Calculated properties

compound  space group  case  functional  remark  computed VBM–CBM gap [eV]
SrGeBr$_6$  R$\bar{3}$m  -  DFT-HSE06  doubtful: it relaxed to a cell whose proportions differ from the given one's by over 8%  2.15
LuGa$_2$Al$_4$P$_7$  Imm2  -  DFT-HSE06  -  1.74
Mg$_2$Ga$_2$S$_5$  P$\bar{3}$m1  -1% biaxial strain in the (0001) plane  HSE06+D3  -  2.56
CH$_3$F$_2$NOS  P$\bar{1}$  -1% biaxial strain in the (100) plane  HISS  -  7.91